Calculations on Si-BPO4 (ATS, H⁺ form) with r2SCAN-D4 geometry with tabulated atomic radii yield a limiting pore aperture of 5.1 Å.
With r2SCAN-D4 geometry with tabulated atomic radii, we obtain for Si-GaPO4 (ATS, H⁺ form) a limiting pore aperture of 5.9 Å.